First-principles data

compound	case	functional	remark	energy of the heaped or upright form less the flat-lying form [eV]
Rh5 cluster on Cu(111)	unreacted with the surface	r²SCAN+rVV10	this method missed its lab check; the program warned about an electronic state	0.58
clean TiN(100) surface with an adsorbed Ru_6 cluster	unreacted with the surface	PBEsol	the same calculation in r2SCAN+rVV10 missed its lab check	-0.05